First-principles data

Within rev-vdW-DF2, the formation of N(CH$_{3}$)$_{2}$* and SiI$_{3}$* from SiI$_{3}$N(CH$_{3}$)$_{2}$* on (10$\bar{1}$1)-oriented hexagonal MoSi$_{2}$ with a terminating Si layer is found to have a N-Si distance in the transition state (breaking bond) of 2.65 Å, a magnitude of the transition state's imaginary frequency (rigid slab) of 29 cm-1, a net Bader charge on the adsorbate in the transition state of -0.79 e and a zero-point correction to the forward barrier of -0.04 eV.

the conversion of cyclo[C(CH$_{3}$)N(CH$_{3}$)SiN(CH$_{3}$)]* into SiN(C(CH$_{3}$)(NCH$_{3}$))(CH$_{3}$)* on nickel(111) was studied in rev-vdW-DF2, where its N-Si distance in the transition state (breaking bond) equals 2.24 Å, its magnitude of the transition state's imaginary frequency (rigid slab) equals 235 cm-1, its net Bader charge on the adsorbate in the transition state equals -0.04 e and its zero-point correction to the forward barrier equals -0.03 eV.